Crystal; Symmetry; Method; Remark; Result
β-rubidium silanide; -; HSE06; -; cell volume per atom 18.8 Å³/atom
FeB-type HfB; Pnma; r2SCAN; without LO-TO splitting; maximum zone-center phonon frequency (no LO-TO splitting) 651 1/cm
Li3Zr3PdPt2Ga3; Imm2; GW (G0W0@PBEsol); -; calculated Eg 1.40 eV
Gd2Co2SiGe5; Amm2; PBEsol; -; "ρ 8.070 g/cm3; mean NN distance 2.402 angstrom; a-axis lattice constant 5.939 angstrom; unit-cell edge length b 5.933 angstrom; c 9.620 angstrom; mean nearest-neighbor distance dNN(Si) 2.165 angstrom"